Calculated properties

When BaTcO3 (Pm-3m, #221) is calculated with r2SCAN, the volume is 13.1 Å³/atom.
We ran r2SCAN+rVV10 on LaBi3S6 (10-1) (P21/m, #11) and found that its surface energy is 0.45 J/m2.